Calculated properties

Task: estimate the DFT (r2SCAN) result for FeLiS2 (space group I-42d, No. 122).
Answer: average electron effective mass 1.59 m0

Task: estimate the DFT (PBEsol) result for In4Cd3 (space group R-3m) (at 3 GPa).
Answer: mean atomic volume 22.7 A^3/atom

Q: What does DFT (r2SCAN) give for Rb2TeBr2Cl2I2 (space group C2/m)?
A: The reciprocal of the direction-averaged inverse hole effective mass is 1.134 m0.

Q: What does DFT (LDA) give for Pb2ZnBa (space group I4/mmm, No. 139)?
A: The density of states within about 0.2 eV of the Fermi energy is 0.508 states/eV per atom.